Calculated properties

compound & symmetry & functional & result \\
\hline
triclinic PdGaF$_6$ & P$\bar{1}$, triclinic & DFT-r2SCAN & stiffness matrix element C$_{11}$ 83.7 GPa; stiffness matrix element C$_{12}$ 2.7 GPa; stiffness matrix element C$_{13}$ 39.6 GPa; stiffness matrix element C$_{22}$ 77.0 GPa; stiffness matrix element C$_{23}$ 40.3 GPa; stiffness matrix element C$_{33}$ 108 GPa \\
monoclinic Y$_6$Ge$_2$As$_3$Te & C2/m, monoclinic & r2SCAN+rVV10 & occupied As 4s band center relative to the Fermi level -10.39 eV; arsenic 4p occupation number per atom 4.0; occupied As 4p band center relative to the Fermi level -2.30 eV; tellurium 5s occupation number per atom 1.6; occupied Te 5s band center relative to the Fermi level -11.90 eV; tellurium 5p occupation number per atom 4.5 \\
Pu2BrCl5 & Pm & r2SCAN+rVV10 & d$_{NN}$(Pu–Cl) 2.86 Å; d$_{NN}$(Pu–Br) 3.02 Å \\
cubic HfCo$_4$Zn & F$\bar{4}$3m, cubic & r2SCAN with spin–orbit coupling & net spin magnetization 0.84 T \\